DFT results

gas-phase protolysis Al(CH3CH(CH3)O)(CH3)2 + HCOOH → Al(CH3CH(CH3)O)(HCOO)(CH3) + CH4 | r2SCAN-D4//ωB97X-D3(BJ) | reaction enthalpy at 298 K: -208.7 kJ/mol
the gas-phase reaction BH2OH → BHO + H2 | ωB97M-V//PBE0-D3(BJ) (remark: not checked against measurements) | reaction enthalpy at 298 K: 47.5 kJ/mol
gas-phase reaction Si(NMe2)(OMe)3 → SiH(OMe)3 + MeN=CH2 | r2SCAN-D4//PBE0-D3(BJ) (remark: not checked against measurements) | reaction enthalpy at 298 K: 170.2 kJ/mol
the gas-phase reaction SeH(OSiMe3) → Se + SiMe3(OH) | ωB97M-V//PBE0-D3(BJ) (remark: not checked against measurements) | reaction enthalpy at 298 K: 81.6 kJ/mol | Gibbs energy of reaction at 298 K and 1 bar: 45 kJ/mol | Gibbs energy of reaction at 500 K and 1 bar: 20 kJ/mol | Gibbs energy of reaction at 700 K and 1 bar: -6 kJ/mol
gas-phase reaction Zr(OEt)4 + H2O → Zr(OH)(OEt)3 + EtOH | r2SCAN-D4//PBE0-D3(BJ) (remark: not checked against measurements) | reaction enthalpy at 298 K: 11.5 kJ/mol
gas-phase formation of Nb(C2H5)F4 and Zn(C2H5)F from NbF5 and Zn(C2H5)2 via ligand exchange | PBE0-D3(BJ)//ωB97X-D3(BJ) (remark: not checked against measurements) | reaction enthalpy at 298 K: 32.1 kJ/mol
gas-phase reaction BMe2(iPr) → BHMe2 + propene | CCSD(T)//PBE0-D3(BJ) (remark: not checked against measurements) | reaction enthalpy at 298 K: 118.5 kJ/mol
gas-phase reaction SiI3OCH(CH3)2 → SiI2OCH(CH3)2 + I | optB88-vdW//PBE0-D3(BJ) (remark: not checked against measurements) | reaction enthalpy at 298 K: 268.6 kJ/mol
gas-phase reaction SiHMe(OEt)2 + NH3 → SiHMe(NH2)(OEt) + EtOH | r2SCAN-D4//PBE0-D3(BJ) (remark: not checked against measurements) | reaction enthalpy at 298 K: 48.9 kJ/mol
gas-phase reaction SiI2(CH3)2 → SiI2CH3 + CH3 | CCSD(T)//PBE0-D3(BJ) (remark: not checked against measurements) | reaction enthalpy at 298 K: 368.5 kJ/mol
gas-phase reaction S(OEt)2 → SH(OEt) + MeCHO | ωB97M(2)//PBE0-D3(BJ) (remark: not checked against measurements) | reaction enthalpy at 298 K: 17.9 kJ/mol
gas-phase reaction MoOCl3 + SiH3N(CH3)2 → MoO(N(CH3)2)Cl2 + SiH3Cl | r2SCAN-D4//ωB97X-D3(BJ) (remark: not checked against measurements) | reaction enthalpy at 298 K: -45.3 kJ/mol
gas-phase reaction Ti(NMe2)4 + H2S → Ti(NMe2)3(SH) + HNMe2 | PBE0-D3(BJ) (remark: not checked against measurements) | reaction enthalpy at 298 K: -39.6 kJ/mol | reaction entropy at 298 K and 1 bar: 25 J/(mol K)
the gas-phase protolysis TaF5 + HCOOH → Ta(HCOO)F4 + HF | CCSD(T)//ωB97X-D3(BJ) (remark: the same calculation in ωB97M-V missed its lab check on transition metals' reaction enthalpies) | reaction enthalpy at 298 K: -11.8 kJ/mol
gas-phase reaction MoO2(acac)2 → MoO2(CH3C(O)CHC(CH2)O) + Hacac, Hacac: acetylacetone (enol), acac: acetylacetonate | ωB97M-V//PBE0-D3(BJ) (remark: not checked against measurements) | reaction enthalpy at 298 K: 201.0 kJ/mol
gas-phase formation of W(CH3)F5 and Al(CH3)2F from WF6 and Al(CH3)3 via ligand exchange | ωB97M-V//ωB97X-D3(BJ) (remark: not checked against measurements) | reaction enthalpy at 298 K: -29.6 kJ/mol | Gibbs energy of reaction at 100 °C and 1 bar: -42.1 kJ/mol | Gibbs energy of reaction at 200 °C and 1 bar: -45.4 kJ/mol | Gibbs energy of reaction at 300 °C and 1 bar: -48.6 kJ/mol | Gibbs energy of reaction at 400 °C and 1 bar: -51.9 kJ/mol
gas-phase reaction H2O + SiCl(OSiH3)3 → HCl + Si(OH)(OSiH3)3, second reactant: a molecular model of a chloride; surface modeled: silica | CCSD(T)//ωB97X-D3(BJ) (remark: not checked against measurements) | reaction enthalpy at 298 K: -16.0 kJ/mol
the gas-phase abstraction NbF5 + CH3 → NbF4 + CH3F | ωB97M-V//ωB97X-D3(BJ) (remark: this method missed its lab check on transition metals' reaction enthalpies) | reaction enthalpy at 298 K: 41.5 kJ/mol | Gibbs energy of reaction at 100 °C and 1 bar: 33.9 kJ/mol | Gibbs energy of reaction at 200 °C and 1 bar: 32.2 kJ/mol | Gibbs energy of reaction at 300 °C and 1 bar: 30.8 kJ/mol | Gibbs energy of reaction at 400 °C and 1 bar: 29.6 kJ/mol
gas-phase reaction SiH3OCH3 → SiH3O + CH3 | RPBE//PBE0-D3(BJ) (remark: not checked against measurements) | reaction enthalpy at 298 K: 343.2 kJ/mol
the gas-phase ligand exchange Rh(CH2CHCH2)3 + AlCl3 → Rh(CH2CHCH2)2Cl + Al(CH2CHCH2)Cl2 | PBE0-D3(BJ)//ωB97X-D3(BJ) (remark: not checked against measurements) | reaction enthalpy at 298 K: 88.4 kJ/mol
the gas-phase addition RuO4 + NH3 → RuO3(NH2)(OH) | ωB97M-V//ωB97X-D3(BJ) (remark: not checked against measurements; a species has a lower, rearranged form) | reaction enthalpy at 298 K: 95.9 kJ/mol | Gibbs energy of reaction at 100 °C and 1 bar: 142.5 kJ/mol | Gibbs energy of reaction at 200 °C and 1 bar: 154.9 kJ/mol | Gibbs energy of reaction at 300 °C and 1 bar: 167.0 kJ/mol | Gibbs energy of reaction at 400 °C and 1 bar: 178.9 kJ/mol
the gas-phase silylation SnCl4 + SiH2Cl2 → Sn(SiHCl2)Cl3 + HCl | r2SCAN-D4//ωB97X-D3(BJ) (remark: not checked against measurements) | reaction enthalpy at 298 K: 45.6 kJ/mol
abstraction ZnCl2(g) + CH3(g) → ZnCl(g) + CH3Cl(g) | CCSD(T)//ωB97X-D3(BJ) | reaction enthalpy at 298 K: 93.0 kJ/mol
gas-phase silylation reaction MoO2Cl2 + SiH4 → MoO2(SiH3)Cl + HCl | r2SCAN-D4//ωB97X-D3(BJ) (remark: not checked against measurements; a species has a lower, rearranged form) | reaction enthalpy at 298 K: 122.1 kJ/mol
the gas-phase silylation Nb(CH3)3Cl2 + SiH4 → Nb(SiH3)(CH3)2Cl2 + CH4 | PW6B95-D3(BJ)//ωB97X-D3(BJ) (remark: not checked against measurements) | reaction enthalpy at 298 K: -23.7 kJ/mol
gas-phase reaction SiH3(OtBu) → SiH2 + tBuOH | PBE0-D3(BJ) (remark: not checked against measurements) | reaction enthalpy at 298 K: 314.2 kJ/mol | reaction entropy at 298 K and 1 bar: 154 J/(mol K)
ligand-exchange reaction Si(CH3)3(N(CH3)2) + AlCl3 → SiCl(CH3)2(N(CH3)2) + Al(CH3)Cl2 in the gas phase | r2SCAN-D4//ωB97X-D3(BJ) (remark: not checked against measurements) | reaction enthalpy at 298 K: 16.8 kJ/mol
gas-phase reaction Al(CH3CH(CH2)CH3)2Cp → Al(CH3CH(CH2)CH3)2 + Cp | RPBE//PBE0-D3(BJ) (remark: not checked against measurements) | reaction enthalpy at 298 K: 264.7 kJ/mol
the gas-phase reaction RuHF5 → RuF4 + HF | ωB97M(2)//PBE0-D3(BJ) (remark: not checked against measurements; a species has a lower, rearranged form) | reaction enthalpy at 298 K: -216.5 kJ/mol
the gas-phase reaction Ba(OMe)2 → BaH(OMe) + HCHO | ωB97M(2)//PBE0-D3(BJ) (remark: not checked against measurements) | reaction enthalpy at 298 K: 252.0 kJ/mol
gas-phase reaction SnMe4 + HF → SnMe3F + CH4 | CCSD(T)//PBE0-D3(BJ) (remark: not checked against measurements) | reaction enthalpy at 298 K: -93.6 kJ/mol
gas-phase reaction SiPh(OMe)3 + HF → SiF(OMe)3 + C6H6 | CCSD(T)//PBE0-D3(BJ) (remark: not checked against measurements) | reaction enthalpy at 298 K: -143.0 kJ/mol